We ran PBEsol on a B<sub>i</sub> (q = 0) center in Ta<sub>2</sub>AlC MAX phase (No. 194) (32 atoms per supercell) and found that its DOS near E<sub>F</sub> (about ±0.4 eV) is 0.359 states/eV per atom.
We ran r²SCAN on a neutral Ta vacancy in Ta3V3Rh2 (R32) (32-atom cell) and found that its DOS near E<sub>F</sub> (about ±0.4 eV) is 0.879 states/eV per atom.
When Pd9Au2Zn (P4/mmm) is calculated with r²SCAN, the DOS near E<sub>F</sub> (about ±0.4 eV) is 0.975 states/eV per atom.
We ran HSE06 on a Ga<sub>Pt</sub> center (next to 8 Cu and 4 Mo) in Mo<sub>3</sub>Pt<sub>2</sub>Cu<sub>3</sub> (No. 115) (1-in-8 replacement) and found that its DOS near E<sub>F</sub> (about ±0.4 eV) is 0.414 states/eV per atom.
When a B<sub>N</sub> center (next to 6 W) in V<sub>2</sub>W<sub>3</sub>C<sub>2</sub>N<sub>3</sub> (No. 156) (1-in-12 replacement) is calculated with HSE12s, the DOS near E<sub>F</sub> (about ±0.4 eV) is 0.107 states/eV per atom.
When YFeSi (No. 129) is calculated with LDA, the DOS near E<sub>F</sub> (about ±0.4 eV) is 0.881 states/eV per atom.
We ran HSE06 on Pt substituting for Ge in Ti5Ge3 (P63/mcm) (1 in 12) and found that its DOS near E<sub>F</sub> (about ±0.4 eV) is 0.462 states/eV per atom.
When Pt substituting for Ni (site 1 of 2) in Ni6CuGe (P-6m2) (1 in 18) is calculated with PBEsol, the DOS near E<sub>F</sub> (about ±0.4 eV) is 1.249 states/eV per atom, the spin polarisation near the Fermi level is -27.77 %, the total magnetization of the cell is 4.841 μ_B and the maximum atom-resolved spin moment is 0.359 μ_B.
When Ti<sub>4</sub>Ir<sub>7</sub>Ge<sub>6</sub> (No. 229) is calculated with r2SCAN+D3(BJ) (remark: doubtful: the average over energy may be far from the value at the Fermi level itself, and can even change the other way), the DOS near E<sub>F</sub> (about ±0.4 eV) is 0.697 states/eV per atom.
When InAl<sub>5</sub>P<sub>3</sub>As<sub>3</sub> (No. 156) is calculated with r²SCAN, the DOS near E<sub>F</sub> (about ±0.4 eV) is 0.197 states/eV per atom.
When a V<sub>Al</sub> (q = 0) center (site 2 of 3) in Ti<sub>3</sub>CuAl<sub>2</sub> (No. 10) (24 atoms per supercell) is calculated with LDA, the DOS near E<sub>F</sub> (about ±0.4 eV) is 1.073 states/eV per atom.
When Mg3La4Zn (P4/mmm) is calculated with LDA, the DOS near E<sub>F</sub> (about ±0.4 eV) is 0.975 states/eV per atom.